| Compound | Space group | Method | Result |
|---|---|---|---|
| monoclinic I4NaU | #12 | r2SCAN+rVV10 | average Bader charge of Na 0.86 e; average Bader charge of U 1.85 e; average Bader charge of I -0.68 e |
| monoclinic MgNa2O12Si5 | #13 | r²SCAN | bulk modulus B_0 130 GPa |